DFT results

Ni2Ge (space group #129) | r²SCAN | interband imaginary permittivity ε″ at 0.5 eV 67 | interband imaginary permittivity ε″ at 0.75 eV 61 | interband imaginary permittivity ε″ at 1 eV 61 | interband imaginary permittivity ε″ at 1.25 eV 40 | interband imaginary permittivity ε″ at 1.5 eV 25 | interband imaginary permittivity ε″ at 2 eV 21
CaRuSn4 (space group #140) | r²SCAN | interband imaginary permittivity ε″ at 0.5 eV 51 | interband imaginary permittivity ε″ at 0.75 eV 31 | interband imaginary permittivity ε″ at 1 eV 29 | interband imaginary permittivity ε″ at 1.25 eV 21 | interband imaginary permittivity ε″ at 1.5 eV 19 | interband imaginary permittivity ε″ at 2 eV 20
Pt9AgZn2 (space group #123) | r²SCAN | interband imaginary permittivity ε″ at 0.5 eV 108 | interband imaginary permittivity ε″ at 0.75 eV 69 | interband imaginary permittivity ε″ at 1 eV 64 | interband imaginary permittivity ε″ at 1.25 eV 36 | interband imaginary permittivity ε″ at 1.5 eV 31 | interband imaginary permittivity ε″ at 2 eV 21
Ca3In (space group #194) | r²SCAN | interband imaginary permittivity ε″ at 3 eV 6.1 | interband imaginary permittivity ε″ at 5 eV 5.3
YbGaAl (space group #194) | r²SCAN | interband imaginary permittivity ε″ at 3 eV 13 | interband imaginary permittivity ε″ at 5 eV 6.5
Y3Ni2Ir7 (space group #166) | r²SCAN | interband imaginary permittivity ε″ at 0.5 eV 76 | interband imaginary permittivity ε″ at 0.75 eV 73 | interband imaginary permittivity ε″ at 1 eV 66 | interband imaginary permittivity ε″ at 1.25 eV 52 | interband imaginary permittivity ε″ at 1.5 eV 44 | interband imaginary permittivity ε″ at 2 eV 30
LaPdIn5 (space group #123) | r²SCAN | interband imaginary permittivity ε″ at 0.5 eV 49 | interband imaginary permittivity ε″ at 0.75 eV 36 | interband imaginary permittivity ε″ at 1 eV 32 | interband imaginary permittivity ε″ at 1.25 eV 29 | interband imaginary permittivity ε″ at 1.5 eV 32 | interband imaginary permittivity ε″ at 2 eV 22
ZrNi4Ge2 (space group #136) | r²SCAN | interband imaginary permittivity ε″ at 0.5 eV 112 | interband imaginary permittivity ε″ at 0.75 eV 60 | interband imaginary permittivity ε″ at 1 eV 33 | interband imaginary permittivity ε″ at 1.25 eV 37 | interband imaginary permittivity ε″ at 1.5 eV 27 | interband imaginary permittivity ε″ at 2 eV 15